Computed values

Compound  Method  Density of states within about 0.2 eV of the Fermi level [states/eV per atom]
AuCu3-type In3Y  DFT (LDA)  0.471